First-principles data

crystal; case; method; remark; result
free pair of neutral manganese and tantalum atoms; lowest-energy electronic solution found; scalar-relativistic r²SCAN; -; "highest occupied orbital eigenvalue ε_H at 1.3 Å -3.92 eV; highest occupied orbital eigenvalue ε_H at 1.4 Å -4.04 eV; highest occupied orbital eigenvalue ε_H at 1.5 Å -4.21 eV; highest occupied orbital eigenvalue ε_H at 1.6 Å -4.43 eV; highest occupied orbital eigenvalue ε_H at 1.8 Å -3.59 eV; highest occupied orbital eigenvalue ε_H at 2 Å -3.25 eV"
O vacancy with 2 of its neighboring O swapped for 2 N, near the a-HfO2/a-In3GaZn2O8 interface; at a depth of 0.1 Å in amorphous HfO2 from interface 1; DFT-HSE06; "one site in one model; a metastable level; the glass itself may hold the carrier; a nearby site is lower; a lower state of another sort isn't counted; the defect moves or rebonds away from this site; includes a wider rearrangement of the stack; this method missed its lab check"; (+2/+1) charge transition level above the VBM of amorphous In3GaZn2O8 2.23 eV